DFT results

an O vacancy with 2 N in place of 2 O beside it near the interface of amorphous SiO2 on amorphous InGaZnO4 (model 2), 0.5 Å into the amorphous InGaZnO4 from interface 2 | HISS (remark: one site in one model; shallow levels aren't counted; involves a charge at which two N have bonded as N2 or its anion; the defect moves or rebonds away from this site; a nearby site is lower; a lower state of another sort isn't counted; includes a wider rearrangement of the stack) | thermodynamically stable charge state with EF at the valence band maximum of amorphous InGaZnO4 6 e